Computed values

Crystal & System & Method & Remark & Result \\
\hline
oxidation of SiH(NH$_2$)$_2$-H at its Si-H bond by HO$_2$⁻ in aqueous solution (cluster model of H-rich nitride or polysilazane) & 3 additional explicit water molecules, 1 M etchant, stepwise oxidation & ωB97M-V/SMD//B3LYP-D4 & this method missed its lab check & Gibbs free energy of the reactant complex relative to the separated reactants at 25 °C 16.3 kJ mol⁻¹; free energy of TS1 (Si–O formation with H transfer) relative to the isolated reactants at 25 °C 40.1 kJ mol⁻¹; relative Gibbs energy of intermediate 1 (adduct, 25 °C, separated reactants = 0) 22.9 kJ mol⁻¹; relative Gibbs energy of TS2 (hydrogen transfer, 25 °C, separated reactants as zero) 29.0 kJ mol⁻¹; free energy of intermediate 2 (an adduct) with respect to the isolated reactants at 25 °C -4.0 kJ mol⁻¹; G$_{rel}$ of TS3 (forming Si···O bond, 2 H transfers, zero at separated reactants, 25 °C) 61.7 kJ mol⁻¹ \\
NH$_3$-mediated Si–N bond cleavage in the Si(NH$_2$)$_3$-NH$_2$ cluster model of SiN_x in water & associative pathway, 3 additional explicit waters, etchant concentration 1 mol/L & DLPNO-CCSD(T)/CBS//B3LYP-D4 plus ωB97M-V/SMD solvation & this method missed its lab check & Gibbs free energy of the reactant complex relative to the separated reactants at 25 °C 21.6 kJ mol⁻¹; ΔG$_{TS1}$ relative to the sum of the isolated reactants (Si–N bond making, T = 25 °C) 62.9 kJ mol⁻¹; relative Gibbs energy of intermediate 1 (adduct, 25 °C, separated reactants = 0) 59.9 kJ mol⁻¹; relative Gibbs energy of TS2 (hydrogen transfer, 25 °C, separated reactants as zero) 73.4 kJ mol⁻¹; free energy of intermediate 2 (an adduct) with respect to the isolated reactants at 25 °C 66.1 kJ mol⁻¹; G$_{rel}$ of the 3rd TS (H transfer, T = 25 °C, zero at separated reactants) 76.3 kJ mol⁻¹ \\